Calculations on neutral oxygen in an interstitial position in Hf₃CrAl₂C₂ in P3m1 (32-atom cell) with r²SCAN yield a maximum host-atom displacement Δr_max of 0.101 Å.